| Formula | Functional | Remark | Result |
|---|---|---|---|
| monolayer MoS2 on Sc(10-10) | r2SCAN+rVV10 with HSE06 band edges | the sheet didn't stay whole; this method failed a lab check: a barrier's change between two contacts, against spectra | electron barrier 0.858 eV; hole barrier 1.22 eV |
| Pd (110) contact on CdSnP₂ (110) | r2SCAN+rVV10 with HSE06 band edges | this method failed a lab check: a barrier's change between two metals on one substrate | electron barrier 0.534 eV; hole barrier 0.665 eV |
| PtS₂ monolayer in contact with Cu (111) | r2SCAN+rVV10 with HSE06 band edges | this method failed a lab check: a barrier's change between two contacts, against spectra | electron barrier 1.01 eV; hole barrier 1.64 eV |
| Mg (0001) contact on La₂O₂Se (0001), fit 3 | r2SCAN+rVV10 with HSE06 band edges | this method failed a lab check: a barrier's change between two metals on one substrate | electron barrier 0.651 eV; hole barrier 2.61 eV |
| Fm-3m Al(100) on P42/mnm GeO2(100) | r2SCAN+rVV10 with HSE06 band edges | this method failed a lab check: a barrier's change between two metals on one substrate | electron barrier -0.118 eV; hole barrier 3.87 eV |
| Tc (0001) contact on trigonal Si₃N₄ (10-10) | r2SCAN+rVV10 with HSE06 band edges | this method failed a lab check: a barrier's change between two metals on one substrate | electron barrier 3.79 eV; hole barrier 2.35 eV |
| MgB₂ (0001) contact on V₂MoO₈ (010) | r2SCAN+rVV10 with HSE06 band edges | this method failed a lab check: a barrier's change between two metals on one substrate | electron barrier -0.190 eV; hole barrier 2.14 eV |
| Re (0001)–Zr-ended SrZrO₃ (101) interface | r2SCAN+rVV10 with HSE06 band edges | - | electron barrier 1.98 eV |